First-principles data

Q: What does LAK on r²SCAN geometries give for an O atom (bonded to 4 In; 2.64 Å from the defect) at interstitial H (charge -1; as H on metal; nearest metals In at 1.9 Å, In at 2.0 Å, In at 2.7 Å, In at 2.9 Å and In at 3.4 Å) in a-In-Zn-O (cation ratio In:Zn = 5:1) (remark: such values missed their lab check; a learned potential made the glass; usually not the lowest form at this charge; includes a lasting rearrangement of the glass)?
A: The quadrupole coupling C_Q of ¹⁷O is -2.77 MHz.

Task: estimate the optB88-vdW//rev-vdW-DF2 result for the reaction Mo(PhMe)* + O* → Mo* + cyclo[C(CH3)(O)CHCHCHCHCH]* on Mo(110) (remark: this method puts whole depositions too far uphill).
Answer: reaction energy (each species adsorbed separately) 1.74 eV

Task: estimate the HSE06 result for substitutional Ga on the Hf site in ordered Hf₀.₅Zr₀.₅O₂ [Pc] (polar orthorhombic phase, Hf and Zr in alternate (001) planes, charge +1, spin 1, about C1 symmetry, nucleus: Zr with 7 O at 2.02 to 2.35 Å, 2.35 Å from the atom with the most spin) (remark: a lower, rearranged state exists; the isotropic part is numerically unsure by about 3 MHz; the isotropic part lacks core polarization).
Answer: isotropic ⁹¹Zr hyperfine coupling a 4.67 MHz

Task: estimate the r²SCAN+rVV10 result for the reaction O-Zr(C5H5)(NMe2)2* + H2O → O-Zr(C5H5)(NMe2)(OH)* + HNMe2 (co-reactant's ligand exchange; following O-H* + ZrCp(NMe2)3 → O-Zr(C5H5)(NMe2)2* + HNMe2; the grafted Zr is bonded to one O of the surface) on OH-terminated α-cristobalite SiO₂(101), 4.9 single SiOH/nm² (1.63 nm² cell).
Answer: Bader charge of the reacting Zr atom at the transition state 2.48 e and Bader charge of the reacting N atom at the transition state -1.24 e

Q: What does HSE06 (relaxed in HSE06) give for the N dopant at the O site of amorphous In-Ga-O with cation ratio In:Ga = 1:2 (at an O site originally bonded to Ga at 1.84 Å, In at 2.11 Å, In at 2.19 Å) (remark: a learned potential made the glass; not checked against measurements, and a related check on crystals missed; one site in one model; includes a lasting rearrangement of the glass)?
A: The effective correlation energy U is -0.33 eV.

Q: What does CCSD(T)//PBE0-D3(BJ) give for the gas-phase reaction SiMe2(NMe2)2 + H2O → SiMe(NMe2)2(OH) + CH4 (remark: not checked against measurements; the barrier from the reactants' complex may be much higher)?
A: The activation enthalpy at 298 K (one step, from separated reactants) is 192.9 kJ/mol.

Q: What does PBEsol give for the step along [011] on the Al-ended (100) surface of NiAl [Pm-3m] (unreconstructed, one layer high, from the vicinal (5 -1 1) surface with terraces 10.1 Å wide, second lowest-energy edge termination in PBEsol at midway chemical potentials, whose least coordinated atom is Al with 6 neighbours, stoichiometric, for the Ni atom with 10 neighbours within 2.98 Å)?
A: The outward displacement from the bulk site (normal to the vicinal surface) is 0.00 Å, the mean change in its bond lengths from the bulk is -1.9 % and the centre of its occupied d states (relative to the Fermi level) is -2.53 eV.

Q: What does ωB97M-V//ωB97X-D3(BJ) give for the gas-phase dissociative electron attachment e⁻ + FeCpCl(CO) → FeCl(CO) + Cp⁻ (remark: not checked against measurements; a ground state's spin is unsure)?
A: The thermochemical threshold energy at 0 K is 0.80 eV.

Task: estimate the rev-vdW-DF2//r²SCAN+rVV10 result for NbCl5 adsorbed on bare Ge(100), with buckled dimers (p(2×2)) (coverage 0.78 per nm², intact) (remark: the same calculation in r2SCAN+rVV10 missed its lab check; partly dissociated, with a bond stretched by over 18%).
Answer: adsorption energy (negative if bound) -1.60 eV

Q: What does DD-r²SCAN give for an interstitial H atom complexed with substitutional C on the O site in bixbyite indium oxide (in its lowest form at each charge) (remark: not checked against measurements)?
A: The relaxation volume (charge +1, Fermi level at the valence band top) is 8.2 Å³, the relaxation volume (charge +1, Fermi level at the conduction band bottom) is 13.9 Å³, the slope of the formation energy with tensile biaxial strain in the (001) plane (charge +1, Fermi level at the valence band top, minimum over orientations) is -192 meV/%, the slope of the formation energy with tensile biaxial strain in the (001) plane (charge +1, Fermi level at the valence band top, maximum over orientations) is 98 meV/%, the slope of the formation energy with tensile strain under uniaxial stress along [110] (charge +1, Fermi level at the valence band top, minimum over orientations) is -124 meV/% and the slope of the formation energy with tensile strain under uniaxial stress along [110] (charge +1, Fermi level at the valence band top, maximum over orientations) is 48 meV/%.

Q: What does B2GP-PLYP-D3(BJ)//ωB97X-D3(BJ) give for the vapor-phase elimination of atomic Br from LuBr₂ to give LuBr (remark: not checked against measurements)?
A: The bond dissociation energy at 0 K is 3.75 eV.

Q: What does HSE06-D3//r²SCAN+rVV10 give for SiMe3(OMe) adsorbed on Si0.5Ge0.5(100)-(2×1), with one H on each dimer atom (coverage 0.82 per nm², intact) (remark: not checked against measurements; one random arrangement of the alloy)?
A: The adsorption energy (negative if bound) is -0.49 eV.

Q: What does BEEF-vdW on rev-vdW-DF2 geometries give for an ordered monolayer of the silanetriol C18H40O3Si (O-H* + R-Si(OH)3 → O-Si(OH)2R* + H2O, R = octadecyl) on 4H-SiC(0001), with one OH on each top Si atom (remark: this kind of calculation missed its lab check; on the hexagonally stacked one of this polytype's two terraces; the silanes aren't cross-linked; at one density or more, a proton has passed between the heads, so the equation gives their average form)?
A: The packing density with the lowest energy per molecule (out of 3.49, 4.07 and 4.88) is 3.49 molecules/nm².

Task: estimate the HSE06 result for Si_2O≡Si dangling bond near the interface in Si(001)/SiO₂/HfO₂ (0.5 Å into the Si from interface 4, the lower (001) face of Si against SiO2, total charge 0, reaction: Si• + H2 → Si-H + H) (remark: one path at one site in one model; the released atom ends up bonded, not free; this method missed its lab check).
Answer: forward barrier 1.02 eV

Task: estimate the ωB97M-V//ωB97X-D3(BJ) result for the gas-phase dissociation TeMeCl → TeCl + CH3 (remark: not checked against measurements).
Answer: bond dissociation energy at 0 K 2.21 eV

Q: What does transition-state theory on RPBE//r²SCAN+rVV10 give for the reaction H* + H* → H2(g) (recombinative desorption) at two bonded surface atoms (Ge-H and Sn-H) on H-covered Ge(110) (1.36 nm² cell) (remark: r2SCAN+rVV10 missed its lab check on barriers; a higher saddle may lie on the way; the surface rearranged as it relaxed)?
A: The log10 of the rate constant of crossing the barrier in s⁻¹ (300 °C) is -0.7, the log10 of the rate constant of crossing the barrier in s⁻¹ (400 °C) is 1.5 and the log10 of the rate constant of crossing the barrier in s⁻¹ (500 °C) is 3.1.